When IrPt3Si4 (space group Pm) is calculated with r2SCAN meta-GGA, the real dielectric function ε1(633 nm) is 13 and the absorptive part ε2 of the complex permittivity for 633 nm light is 12.
When Sc2In (space group P-62m) is calculated with r2SCAN meta-GGA, the real dielectric function ε1(633 nm) is -2.1 and the absorptive part ε2 of the complex permittivity for 633 nm light is 15.